Simulation summary

Mg<sub>2</sub>SSe in R3m, neutral S-site vacancy (site 2 of 2), 32-atom cell, chemical potentials of the pure elements
functional: LAK
remark: doubtful: it includes the strain energy of another functional's geometry
formation energy: 5.06 eV

GeTe (germanium telluride), (10-10) thin film, approx. thickness 7 Å, Se instead of the outermost Te
functional: HSEsol
remark: doubtful: the step to a band edge, which was taken from another method's bands, may not hold here
calculated band gap: 0.00 eV

MgCd<sub>2</sub>Zn<sub>2</sub>Te<sub>5</sub>(11-20) surface in R3m, 4.5 Å thick film
functional: HSE06
electron affinity: 2.93 eV

CoCu<sub>2</sub>Al in R-3m
functional: PBEsol
lattice constant a: 2.587 Å
lattice constant c: 24.75 Å

ZrTiSi2 in Pmn21
functional: LDA
density of states within about 0.4 eV of the Fermi level: 0.353 states/eV per atom

zinc-blende cadmium selenide, I replacing Se, substitution level 1/16
functional: PBEsol
lattice constant a: 6.146 Å
mean distance from the doped site to its 4 nearest neighbours: 2.999 Å
change in volume per atom: 2.831 %

CsGaS<sub>2</sub>-mC16(001) surface in C2/c, 5.5 Å thick film
functional: PBE+D3(BJ)
remark: doubtful: it includes the strain energy of another functional's geometry
surface energy: 0.43 J/m2

calcite-type strontium carbonate in R-3c, Cd replacing Sr, substitution level 1/8
functional: SevenNet-l3i5+D3(BJ) (machine-learned potential)
substitution energy: 4.85 eV

TaNbCo<sub>6</sub> in P4/mmm
functional: PET-OMat-S (machine-learned potential)
formation energy: -0.20 eV/atom

wurtzite ZnO in P63mc
functional: PBE+D3(BJ)
calculated band gap: 0.78 eV
observed: band gap 3.37 eV (300 K)

PdPtSbSn(11-20) surface in P3m1, 6.2 Å thick film
functional: PBE
work function: 4.46 eV

HgSn<sub>3</sub>(0001) surface in P6<sub>3</sub>/mmc, 8.2 Å thick film
functional: PBEsol
work function: 3.86 eV

WMoO<sub>6</sub> in P4mm, N replacing O (next to 1 W), 16.7% N substitution
functional: PBEsol
lattice constant a: 5.325 Å
lattice constant c: 3.986 Å
mean distance from the doped site to its nearest neighbour: 1.803 Å
change in volume per atom: 1.371 %

Mg<sub>5</sub>Se<sub>2</sub>Te<sub>3</sub> in C2/m, In replacing Mg (site 3 of 3), substitution level 1/15
functional: LDA
substitution energy: 1.66 eV

Sc<sub>3</sub>Cd(0001) surface in P6<sub>3</sub>/mmc, 7.8 Å thick film
functional: PBE
surface energy: 1.18 J/m2

KNaSb<sub>2</sub>O<sub>6</sub> in R3
functional: RPBE
volume: 16.5 Å³/atom